DFT results

Sn2Ni2Ba2N (C2/m)
functional: r2SCAN
reflectivity (450 nm): 41 %
reflectivity (550 nm): 43 %
reflectivity (633 nm): 45 %
reflectivity (650 nm): 45 %

Ce2Ni7P4 (Pmn21)
functional: r2SCAN
reflectivity (450 nm): 43 %
reflectivity (550 nm): 48 %
reflectivity (633 nm): 52 %
reflectivity (650 nm): 53 %

Pt6ThY (P4/mmm)
functional: r2SCAN
reflectivity (450 nm): 61 %
reflectivity (550 nm): 62 %
reflectivity (633 nm): 55 %
reflectivity (650 nm): 54 %

Au2ZrMg (P4/mmm)
functional: r2SCAN
reflectivity (450 nm): 46 %
reflectivity (550 nm): 52 %
reflectivity (633 nm): 55 %
reflectivity (650 nm): 57 %

CuRhLa2 (P21/m)
functional: r2SCAN
reflectivity (450 nm): 51 %
reflectivity (550 nm): 50 %
reflectivity (633 nm): 53 %
reflectivity (650 nm): 53 %

Mg4CaGe2 (P42/mnm)
functional: r2SCAN
reflectivity (450 nm): 57 %
reflectivity (550 nm): 61 %
reflectivity (633 nm): 56 %
reflectivity (650 nm): 55 %

AuEuP (P63/mmc)
functional: r2SCAN
reflectivity (450 nm): 43 %
reflectivity (550 nm): 43 %
reflectivity (633 nm): 39 %
reflectivity (650 nm): 39 %

Sn3AgRh4La2 (P-4m2)
functional: r2SCAN
reflectivity (450 nm): 53 %
reflectivity (550 nm): 52 %
reflectivity (633 nm): 54 %
reflectivity (650 nm): 53 %